Simulation summary

BLYP gives Sr4AgAu3Bi4 in P-43m an energy of mixing from SrAuBi and SrAgBi in the F-43m structure of 1.201 meV/atom.